Calculated properties

Task: estimate the GGA-PBE result for Ga2AlPAs2 (Imm2, #44) (remark: without LO-TO splitting).
Answer: highest zone-center phonon 403 cm⁻¹